DFT results

LiVTe2 [P63/mmc], +2% biaxial strain in the (0001) plane
functional: PBEsol
energy relative to the unstrained cell: 5.773 meV/atom
mean in-plane stress, positive in tension: 2.223 GPa

SrMgAl4 [P6/mmm, no. 191], -2% [11-20] uniaxial strain
functional: r²SCAN
remark: doubtful: the k-mesh, or the interpolation on it, may be too coarse
density: 2.710 g/cm³
mean distance to the nearest neighbour: 2.842 Å
shortest distance from Sr to its first shell of neighbours: 3.439 Å
mean transverse strain: 1.036 %